First-principles data

Crystal, System, Method, Remark, C_Q (e²qQ/h) of ¹⁷O [MHz]
a-InGaZnO₄ (cooling rate 3 K/ps), "O atom (bonded to 1 In and 3 Zn; 2.95 Å from the defect) at an O vacancy holding two H (charge +2; as one H on metal and a hydroxyl; the missing O was bonded to 1 In, 1 Ga and 1 Zn; nearest metals In at 2.0 Å, Ga at 2.0 Å, Zn at 2.5 Å, Zn at 2.9 Å and Ga at 2.9 Å)", LAK on r²SCAN geometries, such values missed their lab check; a learned potential made the glass, -2.87